Calculations on LaRu2Zn2C (P4/mmm) with DFT-r2SCAN yield a quadrupole coupling size (Ru) of 97.9 MHz, a highest NQR line (Ru) of 28.4 MHz, a field gradient Vzz (Zn) of -4.94 ×10²¹ V/m², a field gradient's asymmetry (Zn) of 0.00, a quadrupole coupling size (Zn) of 14.6 MHz and a highest NQR line (Zn) of 4.37 MHz. With DFT-r2SCAN, we obtain for PtSiTi (F-43m) an electron density of states mass of 1.3 m_e, an effective density of conduction states at 300 K of 3.7e+19 per cm³, a distance to the next conduction band of 0.31 eV, a hole mass of 1.2 m_e, a hole density of states mass of 5.7 m_e and an effective density of valence states at 300 K of 3.4e+20 per cm³. With DFT-r2SCAN, we obtain for PdPt6Zn5 (Immm) a nearest neighbours (Pt–Zn) of 2.61 Å and a nearest neighbours (Pd–Zn) of 2.73 Å. With DFT-r2SCAN, we obtain for AlPt2Si (P4mm) a states at the Fermi level per eV per atom of its element (Pt 5d) of 0.18, a states at the Fermi level per eV per atom of its element (Al 3p) of 0.35 and a states at the Fermi level per eV per atom of its element (Si 3p) of 0.27. Calculations on Mg4Zr (I4/mmm) with DFT-r2SCAN yield a wavelength (dip in reflectance) of 650 nm and a reflectance (dip in reflectance) of 63 %. With DFT-r2SCAN, we obtain for Rh2Y2Zn (Immm) a colour CIELAB (L*) of 74, a colour CIELAB (a*) of 3, a colour CIELAB (b*) of 0.00 and a colour CIELAB (C*) of 3. Calculations on HfMn2 (P6_3/mmc) with DFT-r2SCAN yield an elastic constant (C11) of 217 GPa, an elastic constant (C12) of 32.8 GPa, an elastic constant (C13) of 28.3 GPa, an elastic constant (C33) of 224 GPa and an elastic constant (C44) of 86.5 GPa. Calculations on Hf6MnZn5 (Immm) with DFT-r2SCAN yield an elastic constant (C11) of 238 GPa, an elastic constant (C12) of 108 GPa, an elastic constant (C13) of 49.7 GPa, an elastic constant (C22) of 179 GPa, an elastic constant (C23) of 110 GPa and an elastic constant (C33) of 242 GPa. With r2SCAN+rVV10, we obtain for C5H9N3O2 (P2_1/c) an electrons per atom (filled shells, N 2p) of 3.1 and a band centre from the valence band top (filled shells, N 2p) of -5.30 eV. Calculations on Fe12P7Y2 (P-6) with DFT-r2SCAN yield a formation energy of -0.56 eV/atom. Calculations on LaBePuN3 (P-1) with DFT-r2SCAN yield a hole mass (at 15° from [11−1]) of 4.4 m_e, a hole mass (at 23° from the normal to the ac plane) of 22 m_e and a hole mass (at 2° from [101]) of 30 m_e. With DFT-r2SCAN, we obtain for Ca2Ge3PdZn4 (P-4m2) a colour CIELAB (L*) of 75, a colour CIELAB (a*) of 0.00, a colour CIELAB (b*) of -4 and a colour CIELAB (C*) of 4. With r2SCAN+rVV10, we obtain for SrCaCdBi2 (Cmc21) a mean electron effective mass of 0.07 m_e. Calculations on AuBaCa2La (P4/mmm) with DFT-r2SCAN yield an electrons per atom (filled shells, Ba 5p) of 6.0, a band centre from the Fermi level (filled shells, Ba 5p) of -14.62 eV, an electrons per atom (filled shells, La 5d) of 2.6, a band centre from the Fermi level (filled shells, La 5d) of -1.28 eV, an electrons per atom (filled shells, La 4f) of 0.1 and a band centre from the Fermi level (filled shells, La 4f) of -1.82 eV. Calculations on CdCrF6 (R-3) with r2SCAN+U yield a field gradient Vzz (F) of 11.4 ×10²¹ V/m² and a field gradient's asymmetry (F) of 0.14. Calculations on BrCl2Mn (C2/m) with r2SCAN+U+rVV10 yield a volume of 25.0 Å³/atom.